DFT results

Compound	Symmetry	System	Method	Mean distance from Ni to its 10 nearest neighbours [Å]
YZrCoNiAl	Pmm2	2 + 2 superlattice	r2SCAN	2.740